formula	symmetry	method	ΔEf [eV/atom]
monoclinic GeSiN2O	Cc, monoclinic	r²SCAN	-1.2